First-principles data

r²SCAN+rVV10 with HSE06 band edges gives Bi on Al's site in Al4Sb3As (space group P-43m) (an ordered alloy) (remark: such peaks were too low in GaN) an emission maximum assuming radiative electron capture by a center of charge +1 of 0.69 eV.